- HfSe$_2$ [P6$_3$/mmc]: optPBE-vdW formation energy -1.19 eV/atom
- La$_5$CoSn [P4/mmm], (001)-plane biaxial strain: -1.2%: revTPSS density of states within about 0.2 eV of the Fermi level 1.208 states/eV per atom, energy relative to the unstrained cell 2.400 meV/atom, mean in-plane stress, positive in tension -1.006 GPa